Calculated properties

formula	symmetry	system	method	remark	result
rutile (titanium(IV) oxide)	-	titanium-site cobalt (Co_Ti), charge -1, S = 2, approximately D2h symmetry	HSE06	the ground state is unsure	net spin on all the Co atoms 3.22 electrons; net spin on all the O atoms 0.73 electrons; net spin on all the Ti atoms 0.05 electrons
zinc-blende SiGe	F-43m	interstitial Co, an ordered alloy, charge +1, spin 1, about Td symmetry	PBEsol on HSE06 geometries	-	net spin on all the Co atoms 1.40 electrons; net spin on all the Ge atoms 0.18 electrons; net spin on all the Si atoms 0.42 electrons